Calculated properties

Task: estimate the DFT-PBEsol result for the neutral Ti vacancy (site 2 of 2) in Ti3Nb3Ir2 (Pmm2) (32-atom cell).
Answer: density of states within about 0.4 eV of the Fermi energy 0.908 states/eV per atom

Q: What does DFT-PBEsol give for Cd substituting for Al in purple plague (AuAl2) (Fm-3m) (1 in 16)?
A: The density of states within about 0.4 eV of the Fermi energy is 0.300 states/eV per atom.

Q: What does DFT (LDA) give for L12 TiPd3 (Pm-3m)?
A: The density of states within about 0.4 eV of the Fermi energy is 0.914 states/eV per atom.

Task: estimate the DFT-PBEsol result for a neutral Si-on-Pd antisite (3-fold site) in Ru3PtPd2Si3 (Pm) (36-atom cell) (remark: doubtful: the cell, or its vacuum, may be too small for this result).
Answer: density of states within about 0.4 eV of the Fermi energy 0.656 states/eV per atom

Task: estimate the r²SCAN+SOC result for Ti2SiGe3 (C222).
Answer: density of states within about 0.4 eV of the Fermi energy 0.363 states/eV per atom

Task: estimate the DFT-HSE06 result for Ru9Ir (P-6m2) (remark: doubtful: the average over energy may be far from the value at the Fermi level itself, and can even change the other way).
Answer: density of states within about 0.4 eV of the Fermi energy 0.630 states/eV per atom

Task: estimate the OFR2 result for BaIrPtS4O2 (C2).
Answer: density of states within about 0.4 eV of the Fermi energy 0.687 states/eV per atom

Q: What does rVV10 give for a Nb dopant on a Ta site in Zr3TaS8 (R-3m) (1 in 4)?
A: The density of states within about 0.4 eV of the Fermi energy is 0.342 states/eV per atom.

Task: estimate the AM05 result for Cr2Rh3 (I4/mmm).
Answer: density of states within about 0.4 eV of the Fermi energy 1.065 states/eV per atom

Task: estimate the r²SCAN+SOC result for a neutral H interstitial defect in Pt8Cu (I4/mmm) (27-atom cell).
Answer: density of states within about 0.4 eV of the Fermi energy 1.046 states/eV per atom

Task: estimate the optPBE-vdW result for an I dopant on a S site (site 2 of 2) in Y4CSeS2 (P2/m) (1 in 8).
Answer: density of states within about 0.4 eV of the Fermi energy 0.313 states/eV per atom

Task: estimate the rev-vdW-DF2 result for AgTeO3 (C2/m).
Answer: density of states within about 0.4 eV of the Fermi energy 0.419 states/eV per atom

Task: estimate the MVS result for Rh (Fm-3m).
Answer: density of states within about 0.4 eV of the Fermi energy 1.483 states/eV per atom

Task: estimate the r²SCAN+SOC result for the neutral Ba vacancy in BaZn2Bi2 (I4/mmm) (25-atom cell).
Answer: density of states within about 0.4 eV of the Fermi energy 0.292 states/eV per atom

Task: estimate the DFT-PBEsol result for HfCuAl5 (P4/mmm).
Answer: density of states within about 0.4 eV of the Fermi energy 0.426 states/eV per atom

Q: What does DFT (LDA) give for Ti4Co7Ge6 (Im-3m)?
A: The density of states within about 0.4 eV of the Fermi energy is 0.754 states/eV per atom.

Q: What does DFT (LDA) give for Sn substituting for In in Mg2Ag2In (P4/mbm) (1 in 6) (remark: doubtful)?
A: The density of states within about 0.4 eV of the Fermi energy is 0.277 states/eV per atom.

Task: estimate the r²SCAN+SOC result for the neutral In vacancy (site 1 of 7) in In7N2P2Sb3 (R3m) (42-atom cell).
Answer: density of states within about 0.4 eV of the Fermi energy 0.176 states/eV per atom

Q: What does DFT-r2SCAN give for a Sr dopant on a Ba site in Ba2Pd3AuIn4 (C222) (1 in 6)?
A: The density of states within about 0.4 eV of the Fermi energy is 0.529 states/eV per atom.

Q: What does rMS-RPBEl give for C54 TiSi2 (Fddd)?
A: The density of states within about 0.4 eV of the Fermi energy is 0.356 states/eV per atom.

Task: estimate the DFT-HSE06 result for an Al dopant on a Pb site in Pb2CdS2Se (I4/mmm) (1 in 10).
Answer: density of states within about 0.4 eV of the Fermi energy 0.172 states/eV per atom

Q: What does DFT-HSE06 give for a neutral H interstitial defect in CaPt4Ge2 (P42/mnm) (28-atom cell)?
A: The density of states within about 0.4 eV of the Fermi energy is 0.326 states/eV per atom.

Task: estimate the DFT-r2SCAN result for a neutral Mg-on-Rh antisite in SrMg2Rh (R3m) (32-atom cell).
Answer: density of states within about 0.4 eV of the Fermi energy 0.532 states/eV per atom

Q: What does DFT-PBEsol give for a neutral P interstitial in Ti5P3 (P63/mcm) (32-atom cell)?
A: The density of states within about 0.4 eV of the Fermi energy is 0.704 states/eV per atom.